DFT results

At the DFT (PBEsol) level, Rb2Cu2Cl3Br3 in Cm (-1% uniaxial strain along [100]) shows a maximum distance from Cl to its first-shell neighbors of 2.498 Å.